According to rev-vdW-DF2//r²SCAN+rVV10, the reaction Mg* + 2 F* + 2 PEt3(g) → Mg vacancy + MgF2(PEt3)2(g) at a top Mg atom (originally bonded to 5 F) on (110) surface of MgF₂ (surface area of 1.58 nm² per cell) (remark: not checked against measurements) has a ΔE_rxn per atom removed (overall reaction) of 3.47 eV.
According to harmonic transition-state theory on optB88-vdW//rev-vdW-DF2, the reaction Zr(CH3)Cl3* → ZrCl3* + CH3* on Al-terminated D023-ZrAl3(110) (remark: the same calculation in rev-vdW-DF2 missed its lab check on barriers; the saddle has no imaginary mode on a rigid slab) has a log10 of the forward rate coefficient in s⁻¹ at 200 °C of 7.0, a log10 of the forward rate coefficient in s⁻¹ at 300 °C of 8.3, a log10 of the forward rate coefficient in s⁻¹ at 400 °C of 9.2 and a lg(k_rev/s⁻¹) at 300 °C, site-normalised, unit coverages of 10.8.
At the rev-vdW-DF2 level, the elementary step CHCHCHCHCH* + O* → CHCHCCHCH* + OH* on Ir(100) (remark: a lower path, on which other bonds change too, may exist) shows a d_TS(C-H), breaking bond of 1.32 Å, a TS H···O distance (bond formation) of 1.35 Å, a ν‡ (magnitude of the imaginary frequency, fixed slab) of 1432 1/cm, a net atomic Bader charges summed over the adsorbate in the transition state of -1.14 e and a ZPE correction to the forward barrier of -0.13 eV.
At the harmonic transition-state theory on optB88-vdW//rev-vdW-DF2 level, the reaction Rh(EtCp)(chd)* → Rh(EtCp)* + chd* on Rh(111) precovered with 7.6 O per nm² (1.57 nm² cell, chd: 1,3-cyclohexadiene) (remark: the same calculation in rev-vdW-DF2 missed its lab check on clean surfaces' barriers; the layer rearranges into a lower form than its reference; includes a transfer of charge that depends on the cell, and is probably overstated; the layer has a lower arrangement that the search missed; counts from the reactant's rearranged layer; the top may be too high, as its layer is in a higher form than the reactant's; the search may have missed a lower arrangement of the layer; DFT didn't follow the whole path; may be too fast, as any rise to the separated fragments isn't counted) shows a log10 of the forward rate coefficient in s⁻¹ at 200 °C of 4.0, a log10 of the forward rate coefficient in s⁻¹ at 300 °C of 5.4 and a log10 of the forward rate coefficient in s⁻¹ at 400 °C of 6.4.
At the r2SCAN meta-GGA level, Ta at the coincidence interface of Rh(111) with β-Si3N4(0001) (one solute atom per 1.56 nm², matched at 25:3 surface cells, rotated by 30°, Si3N4 strained by 2% and 2%) (remark: not checked against measurements; an idealized interface, with no sites tried inside the Si3N4) shows a min E_seg vs. substitutional solute in bulk Rh (E_seg < 0: segregation favored) of -0.55 eV.
According to PBEsol ΔSCF on r²SCAN+rVV10 geometries, a C atom (in C5H7O2; bonded to H and 2 C, and to C of the surface) of reacted acetylacetone (enol) (split into C5H7O2 (on C and Si) and H (on C)) on adsorbate-free 4H-SiC(112̄0) surface (coverage 0.93 × 10¹⁴ cm⁻²) (remark: other products may be lower) has a C 1s core-level binding energy (CLBE, from the surface's pre-adsorption vacuum level, aligned to one measured peak) of 289.86 eV and a C 1s relative binding energy (substrate line set to zero) of 1.76 eV.
At the HSE06 ΔSCF on r²SCAN geometries level, a Zn atom (with a share of the trapped electrons; neighbours O at 2.00, 2.02 and 2.03 Å; nearest metal In at 2.58 Å; 2.36 Å from the defect) at interstitial H (charge -1; as a hydroxyl; nearest metals Zn at 2.4 Å, Ga at 2.4 Å, Zn at 2.4 Å, Zn at 2.7 Å and Ga at 3.1 Å) in amorphous indium gallium zinc oxide with an atomic ratio of In:Ga:Zn = 2:1:3 (remark: not checked against measurements; a learned potential made the glass; it may ionize in a larger cell; metals trap two of the electrons, and in HSE06 such forms are almost never as stable as charge +1; without the cell's charged background, about 0.2 eV higher per unit of positive charge) shows a Zn 2p core-level binding energy shift relative to the Zn average in the defect-free film of -0.36 eV.
At the binary-encounter-Bethe (BEB) theory on G0W0 levels//ωB97X-D3(BJ) level, gaseous InCl(NH3) (name: amminechloroindium) (remark: this method missed its lab check) shows a maximum total electron-impact ionization cross section of 11.9 Å².
At the HSE06 hybrid DFT level, B on N's site next to O on N's site in h-BN (space group P63/mmc) (at the measured lattice, charge 0, spin 1/2, about C1 symmetry, nucleus: B with 2 N at 1.45 Å and 1 B at 1.58 Å, 1.58 Å from the atom with the most spin) shows a C_Q(¹¹B) of 4.46 MHz, a η of 0.53, a net unpaired spin inside the atomic Voronoi polyhedron of 0.073 electrons, a N_s↑ − N_s↓ in the atom's PAW sphere of -0.002 electrons and a p-orbital spin population in the atom's PAW sphere of 0.024 electrons.
According to HSE06 hybrid DFT, a Ga DB (N_3 back-bonds) with added H, SiO₂ on polar Al₀.₂₅Ga₀.₇₅N, near-interface (within Al₀.₂₅Ga₀.₇₅N at 0.6 Å from interface 1, formed by SiO₂ and the metal-polar (0001) surface of Al₀.₂₅Ga₀.₇₅N) (remark: one site in one model; a lower structure may be missing; not checked against measurements) has a passivation energy ΔE_pass w.r.t. molecular H₂ at E_F − E_VBM = E_g/2 in Al₀.₂₅Ga₀.₇₅N (< 0 if exothermic) of 0.15 eV.
At the HSE06 ΔSCF on r²SCAN geometries level, an In atom (with a share of the trapped electrons; neighbours O at 2.13, 2.23, 2.27 and 2.31 Å; nearest metal In at 2.85 Å; 1.89 Å from the defect) at an O vacancy holding one H (charge -1; as H on metal; the missing O was bonded to 3 In; nearest metals In at 1.7 Å, In at 1.9 Å, In at 2.2 Å, In at 3.3 Å and In at 3.7 Å) in In₂O₃ with an amorphous structure (remark: not checked against measurements; a learned potential made the glass; the structure isn't a minimum in HSE06; it may ionize in a larger cell; metals trap two of the electrons, and in HSE06 such forms are almost never as stable as charge +1; without the cell's charged background, about 0.2 eV higher per unit of positive charge) shows an In 3d core-level binding energy shift relative to the In average in the defect-free film of -0.17 eV.
According to HSE06 ΔSCF on r²SCAN geometries, a Zn atom (with a share of the trapped electrons; neighbours O at 1.91 and 1.99 Å; nearest metal Ga at 2.35 Å; 4.66 Å from the defect) at interstitial H (charge -1; as a hydroxyl; nearest metals Ga at 2.5 Å, Zn at 2.6 Å, Zn at 2.7 Å, Ga at 2.7 Å and Ga at 3.6 Å) in amorphous Ga-Zn mixed oxide with a molar Ga-to-Zn ratio of 1:1 (remark: not checked against measurements; a learned potential made the glass; metals trap two of the electrons; includes a lasting rearrangement of the glass; without the cell's charged background, about 0.2 eV higher per unit of positive charge) has a Zn 2p core-level binding energy shift relative to the Zn average in the defect-free film of 0.06 eV.
At the harmonic transition-state theory on r²SCAN+rVV10//rev-vdW-DF2 level, the reaction Al(iPr-amd)(C2H5)2* → Al(C2H5)2* + iPr-amd* on Al/Cu-terminated θ-CuAl2(101) (iPr-amd: N,N'-diisopropylacetamidinate) (remark: the same calculation in rev-vdW-DF2 missed its lab check on barriers) shows a log10 of the forward rate coefficient in s⁻¹ at 200 °C of 12.4, a log10 of the forward rate coefficient in s⁻¹ at 300 °C of 12.6, a log10 of the forward rate coefficient in s⁻¹ at 400 °C of 12.7, a lg(k_rev/s⁻¹) at 300 °C, site-normalised, unit coverages of 8.6 and a log10 of the reaction probability per incident gas molecule at 300 °C of 0.0.
At the binary-encounter-Bethe (BEB) theory on G0W0 levels//ωB97X-D3(BJ) level, gaseous ZrEtCl2 (name: dichloro(ethyl)zirconium) (remark: not checked against measurements) shows a maximum total electron-impact ionization cross section of 18.2 Å² and an electron energy at the ionization cross section maximum of 68 eV.
According to HSE06 on r²SCAN geometries, a Ga atom (bonded to 5 O at 1.88 to 2.09 Å) in amorphous indium gallium zinc oxide with an atomic ratio of In:Ga:Zn = 1:4:1 (pristine structure from quench run 7) (remark: such values missed their lab check; a learned potential made the glass) has a C_Q (e²qQ/h) of ⁷¹Ga of -24.5 MHz.
At the r²SCAN on HSE06 geometries level, Sc on Si's site in beta-Si3N4 (space group P63/m) (charge 0, spin 1/2, about Cs symmetry, nucleus: Si with 4 N at 1.66 to 1.77 Å, 3.61 Å from the atom with the most spin, mean of 2 alike) (remark: the isotropic part lacks core polarization) shows a ²⁹Si Fermi contact term of 4.53 MHz and an axial spin-dipolar term b of the ²⁹Si A-tensor (A∥ = a_iso + 2b) of -0.27 MHz.
According to ωB97M-V//ωB97X-D3(BJ), the gas-phase dissociation Cr(C6H6)(CO)2⁺ → Cr(C6H6)(CO)⁺ + CO (remark: not checked against measurements) has a ΔE_diss(0 K) of 0.48 eV.
At the HSE06 ΔSCF on r²SCAN+rVV10 geometries level, a surface Ga atom (bonded to 3 N, and to N of the adsorbate; level with the adsorbate-free surface's top heavy atom) beside intact adsorbed SiH3(NiPr2) on clean (101̄0) surface of GaN (coverage 1.01 × 10¹⁴ cm⁻²) (remark: its lab check passed, but had no case like this; at best metastable, as a reacted form is lower) shows a Ga 2p3/2 relative binding energy (substrate line set to zero) of 0.48 eV.
At the r²SCAN on r²SCAN+rVV10 geometries level, intact adsorbed W(NtBu)2(NMe2)2 on adsorbate-free Cu (111) facet (coverage 0.67 × 10¹⁴ cm⁻²) shows a Φ (with adsorbate) of 3.28 eV.
According to DD-r²SCAN, indium replacing aluminum (InAl) in α-Al₂O₃ (space group R3̄c, #167) (total spin moment of 0 μB in the 0 charge state and 1 μB in the -1 charge state) (remark: one charge is never the lowest (negative U); such values missed their lab check) has a Franck-Condon photoionization energy for electron release from charge -1 of 3.18 eV and a vertical transition energy for radiative hole capture, initial charge state -1 of 6.97 eV.
At the HSE06 + transition-state theory with a kT/h prefactor level, an O3≡Ge• dangling bond near the GeO₂/Ge(001) interface (3.7 Å into the amorphous GeO2 from interface 2, total charge 0, reaction: Ge-H + NH3 → Ge-NH2 + H2) (remark: one path at one site in one model; the bonds that change differ from those named; not checked against measurements) shows a log10(k_f/s⁻¹) with zero-point energy correction at 125 °C of -2.2 and a log10(k_f/s⁻¹) with zero-point energy correction at 400 °C of 4.2.
At the r²SCAN+rVV10 level, cleavage along the (010) plane of P (space group Cmce, #64) (A17-type lattice (a < c < b), cut across a 3.22 Å gap between atomic planes) (remark: on a k-mesh that may miss the band edges) shows a calculated band gap at a rigid opening of 1.05 Å of 0.09 eV, a calculated band gap at a rigid opening of 1.4 Å of 0.13 eV, a calculated band gap at a rigid opening of 1.9 Å of 0.18 eV, a calculated band gap at a rigid opening of 2.6 Å of 0.23 eV and a calculated band gap at a rigid opening of 3.6 Å of 0.34 eV.
According to ωB97M-V/C-PCM//B3LYP-D4, the wet chemical oxidation of the Si-Ge bond in SiGe (cluster model Si(OH)₃-Ge(SiH₃)₃) by HO₂⁻ in water (3 extra explicit H2O, [etchant] = 1 M, multistep oxidation pathway) (remark: this method missed its lab check) has a ΔG of the reactant complex vs. separated reactants (25 °C) of 0.2 kJ mol⁻¹, a ΔG‡(TS1) vs. separated reactants (Si–O formation, 25 °C) of 17.0 kJ mol⁻¹, a G_rel of the 1st intermediate (adduct, T = 25 °C, referenced to separated reactants) of -11.4 kJ mol⁻¹, a free energy of the second transition state (Si–Ge bond breaking) relative to the isolated reactants at 25 °C of -14.3 kJ mol⁻¹, a ΔG(IM2) relative to isolated reactants (bond cleaved, new group on central atom, T = 25 °C) of -63.1 kJ mol⁻¹ and a TS3 Gibbs energy relative to the separated reactants at 25 °C (Ge-O formation, O-O rupture) of -10.6 kJ mol⁻¹.
At the r²SCAN on r²SCAN+rVV10 geometries level, a C atom (in C2H3O2; bonded to 2 O and C) of the adsorbed product of the step OH* + AcOH → OAc* + H2O on (0001)-oriented wurtzite-phase ZnO, surface-hydroxylated to 5.6 bridging OH groups/nm² (coverage 0.92 × 10¹⁴ cm⁻²) (remark: the slab has an unscreened polarization field; the product may have lower forms) shows a Q_Bader of C (ground state) of 1.68 e.
According to RPBE//rev-vdW-DF2, the elementary step CH₃N(C)CH₂C(CH₃)O* + O* → CH₃N(C)CH₂C(CH₂)O* + OH* on Ni(111) (remark: the barrier may be too low, as DFT didn't follow the whole path) has an E_TS − E_IS, with the reactants adsorbed separately as the initial state of 0.51 eV.
At the HSE06 on r²SCAN geometries level, an O atom (bonded to 3 In and 1 Ga at 1.97 to 2.40 Å) in amorphous In-Ga mixed oxide with a molar In-to-Ga ratio of 1:1 (pristine structure from quench run 8) (remark: such values missed their lab check; a learned potential made the glass) shows a ¹⁷O quadrupole coupling C_Q (eQV_zz/h) of 4.52 MHz.
According to DD-PBE0 on HSE06 geometries, gallium replacing phosphorus (GaP) in zinc-blende InP (charge 0, spin 1, about C3v symmetry, nucleus: P with 4 In at 2.53 to 2.56 Å, 4.34 Å from the atom with the most spin, mean of 3 alike) (remark: the ground state is unsure) has a net unpaired spin inside the atomic Voronoi polyhedron of 0.027 electrons.
At the HSE06 on r²SCAN geometries level, an O atom (bonded to 1 Ga and 3 Zn at 1.86 to 2.16 Å) in amorphous Ga-Zn oxide (Ga:Zn = 1:5) (defect-free, quenched sample 6) (remark: such values missed their lab check; a learned potential made the glass) shows a ¹⁷O quadrupole coupling C_Q (eQV_zz/h) of 2.74 MHz.
At the r²SCAN on r²SCAN+rVV10 geometries level, a substrate-free cubic CeO₂ film (Fm-3m fluorite phase, (111) orientation, 5 cation layers) (uncapped, lattice free to relax in plane, pre-relaxation areas) (remark: not checked against measurements) shows a surface energy γ (mean of both faces) of 0.8 J m-2, an excess energy over bulk cubic fluorite (Fm-3m) of 254.7 meV per cation and an absolute value of the vacuum-level discontinuity across the film of 0.01 eV.
At the PBEsol on rescaled r²SCAN geometries level, F bound to the C vacancy in Mo₂C (space group Pbcn, #60) (F with 4 Mo and 2 C neighbors) (remark: not checked against measurements) shows a binding energy E_b between the vacancy and the F interstitial (zero-point vibrations omitted, positive if binding is favourable) of 0.78 eV and a F–vacancy binding energy (relative to interstitial F, positive for attraction, with r2SCAN ZPE correction) of 0.74 eV.
At the r2SCAN meta-GGA level, an O atom (bonded to 4 In; 2.79 Å from the defect) at interstitial H (charge -1; as a hydroxyl; nearest metals Ga at 2.4 Å, In at 2.6 Å, In at 2.7 Å, In at 2.8 Å and In at 2.9 Å) in amorphous In-Ga mixed oxide with a molar In-to-Ga ratio of 3:1 (remark: not checked against measurements; a learned potential made the glass; metals trap two of the electrons, and in HSE06 such forms are almost never as stable as charge +1; includes a lasting rearrangement of the glass; without the cell's charged background, about 0.2 eV higher per unit of positive charge; with the core hole its sign may differ) shows an O 1s binding energy shift in the initial-state approximation, relative to the O mean in the pristine film of -0.22 eV and a change in the atom's initial-state O 1s binding energy on introducing the defect of -0.09 eV.
At the ωB97M-V/SMD//B3LYP-D4 with no outer waters level, [Zr(HPO₄)₂(OH)(H₂O)₂]- (solvent: water) (pentagonal bipyramidal, singlet, ligand bound by 4 phosphoryl O, protonated at phosphoryl O ×2; ligand, in any protonation state: phosphate) shows a Zr charge in Knizia's intrinsic atomic orbital scheme of 1.69 e, an average IAO charge per HPO₄ ligand of -1.32 e, an average net charge per water ligand from IAO population analysis of 0.17 e, an OH ligand charge (IAO) of -0.41 e and a net atomic charge of the most positive H from IAO population analysis of 0.442 e.